Calculated properties

AuCuS [Cmcm, No. 63] was studied in r²SCAN, where its theoretical density equals 8.73 g/cc, its signed distance to the hull of all other phases (positive above) equals 54 meV atom⁻¹ and its cohesive energy E_c equals 3.57 eV atom⁻¹.

Within r2SCAN+rVV10, the (01-12) surface of Ge6As2Te9 [R3m] is found to have a γ_surf of 0.29 J/m².

RuMoF6 [Imma] was studied in r2SCAN+U, where its ΔH_f equals -2.30 eV atom⁻¹.

Within r²SCAN, Sr3As2 [P-3m1] (no spin) is found to have a ΔH_f of -1.32 eV atom⁻¹. In the lab, Sr3As2 (phase not stated) shows a formation enthalpy of -147.3 kcal/mol (298 K).

Within r²SCAN, ZnReNb4Si9 [C2, No. 5] is found to have a shear modulus of 141.7 GPa and a Young's modulus of 340 GPa.

BeSr2Ba2O5 [P21/m, No. 11] was studied in r²SCAN, where its ΔH_f equals -2.83 eV atom⁻¹.

cupric molybdate [I41md, No. 109] was studied in r2SCAN+U, where its theoretical density equals 5.69 g/cc.

La3ScGe3 [P21/c] was studied in r²SCAN, where its ΔH_f equals -0.93 eV atom⁻¹.

VCr2B4 [Immm] was studied in r²SCAN, where its theoretical density equals 5.76 g/cc, its cohesive energy E_c equals 5.78 eV atom⁻¹ and its N(E_F) equals 0.599 per eV per atom.

Within r²SCAN, TiMn2C [I4/mmm] is found to have a V/N of 12.0 Å³/atom.

NiCuYS4 [Cm, No. 8] was studied in r2SCAN+rVV10, where its maximum local moment m_max equals 1.24 Bohr magnetons, its magnetization equals 0.00 T, its absolute value of the spin polarization at E_F equals 0.00 % and its energy advantage of parallel spin alignment over the best alternative arrangement equals -26 meV per magnetic atom.

Y2Zn3N4 [P-3m1] was studied in the learned potential PET-MAD, at its own relaxed structure and not DFT's, where its MLIP-relaxed volume equals 12.94 Å³/atom, its E_f (MLIP energies, MLIP-relaxed geometries) equals -0.853 eV atom⁻¹ and its ΔE_MLIP vs. competing phases (all phases MLIP-relaxed) equals 100 meV atom⁻¹.

GeTaN3 [R-3m, No. 166] was studied in r²SCAN, where its calculated band gap equals 2.51 eV.

Within r2SCAN+rVV10, the Pa2BiS6(2-10) surface [P-1, No. 2] is found to have a γ_surf of 0.61 J/m².

Ni4Co5C [Immm, No. 71] was studied in r²SCAN, where its theoretical density equals 8.69 g/cc, its cohesive energy E_c equals 4.86 eV atom⁻¹ and its N(E_F) equals 0.658 per eV per atom.

CuInZrTe4 [Pm] was studied in r2SCAN+rVV10, where its V/N equals 30.2 Å³/atom.